Simulation summary

| crystal | symmetry | method | total magnetic moment per atom [μB/atom] |
|---|---|---|---|
| Lu$_{5}$S$_{5}$Se$_{2}$ | C2/m | r2SCAN | 0.00 |